Calculated properties

- BPON2 (Cc): G₀W₀@r2SCAN calculated least direct gap by G0W0 with spin-orbit coupling 6.99 eV, calculated excess of the least direct gap over the band gap by G0W0 with spin-orbit coupling 0.20 eV
- Sn2Cs4Br3Cl9 (Cmm2): G₀W₀@r2SCAN (with r2SCAN's spin-orbit coupling added) calculated least direct gap by G0W0 with spin-orbit coupling 4.79 eV, calculated excess of the least direct gap over the band gap by G0W0 with spin-orbit coupling 0.00 eV
- AlZn4SbTe4 (R3m): G₀W₀@r2SCAN (with r2SCAN's spin-orbit coupling added) calculated least direct gap by G0W0 with spin-orbit coupling 2.06 eV, calculated excess of the least direct gap over the band gap by G0W0 with spin-orbit coupling 0.00 eV
- lead cadmium sulfide (Pb2CdS3) (P-3m1): G₀W₀@r2SCAN (with r2SCAN's spin-orbit coupling added) calculated least direct gap by G0W0 with spin-orbit coupling 1.12 eV, calculated excess of the least direct gap over the band gap by G0W0 with spin-orbit coupling 0.00 eV